Computed values

cubic PbCr2O4 (space group Fd-3m) by DFT-PBE -> theoretical least direct gap 1.17 eV
monoclinic ordered Cs0.5Rb0.5CuCl3 (space group P2/c) by r²SCAN+rVV10 -> theoretical band gap 0.84 eV
K2NaFeO2 (space group Ibam) by DFT (r2SCAN) -> density 2.92 g/cm³, energy above competing phases 182 meV/atom, cohesive energy 3.31 eV/atom
trigonal V4FeGe3 (space group P-31m) by DFT-PBEsol -> density 7.51 g/cm³, states at Fermi level 0.63 per eV per atom